First-principles data

formula, symmetry, system, method, remark, computed highest occupied to lowest unoccupied eigenvalue gap [eV], M_tot per cell [Bohr magnetons], highest spin moment of any atom [Bohr magnetons]
FeSeO₃F, "P2₁/c, monoclinic", "neutral Se vacancy defect (Vac(Se)), 48-atom supercell", SOGGA11-X, not the ground state, 2.831, 40, 4.356